Q: What does r2SCAN+rVV10 give for LiGdHg5Cd5Te6Se6 [P1]?
A: The bulk elastic modulus is 42 GPa.

Q: What does DFT (r2SCAN) give for corundum-type V2O3 [R-3c]?
A: The bulk elastic modulus is 201 GPa.
In experiments on it, the bulk modulus is 167.82 GPa (α-Al2O3 type (trigonal), single crystal, 298 K, isothermal, Hill average, ultrasonic pulse).

Task: estimate the r2SCAN+rVV10 result for Ti3Cu2ZnGa6 [Cmmm].
Answer: bulk elastic modulus 131 GPa

Q: What does DFT (r2SCAN) give for Sc4Zr3WN8 [R-3m]?
A: The bulk elastic modulus is 250 GPa.

Q: What does DFT (r2SCAN) give for Au4Al3 [I4/mmm]?
A: The bulk elastic modulus is 124 GPa.

Q: What does DFT (r2SCAN) give for Sc7HfV7O28(CO4) [Cm]?
A: The bulk elastic modulus is 165 GPa.

Q: What does r2SCAN+rVV10 give for NbPdTe4 [P4/mcc]?
A: The bulk elastic modulus is 79 GPa.

Task: estimate the DFT (r2SCAN) result for Sc4Mg2HfTaAs8 [Cmmm].
Answer: bulk elastic modulus 95 GPa

Q: What does DFT (r2SCAN) give for PdSnTe [Pbca]?
A: The bulk elastic modulus is 83 GPa.

Task: estimate the DFT (r2SCAN) result for ZnBeTe2 [P-4m2].
Answer: bulk elastic modulus 54 GPa

Q: What does r2SCAN+rVV10 give for Mg7Zn8AlOF31 [Cmm2]?
A: The bulk elastic modulus is 117 GPa.

Q: What does r2SCAN+U give for NaTi7V7O24(SO4) [P1]?
A: The bulk elastic modulus is 116 GPa.